Calculated properties

gas-phase dissociative electron attachment e⁻ + AlF3(PMe3) → AlF3⁻ + PMe3; ωB97M-V//ωB97X-D3(BJ) (remark: not checked against measurements); 0 K thermochemical threshold energy: 0.64 eV
gas-phase dissociative ionization e⁻ + RuEt → Ru⁺ + C2H5 + 2 e⁻; B2GP-PLYP-D3(BJ)//ωB97X-D3(BJ) (remark: not checked against measurements; a species has a lower, rearranged form; an atom's spin-orbit lowering may be too small); 0 K thermochemical threshold energy: 9.24 eV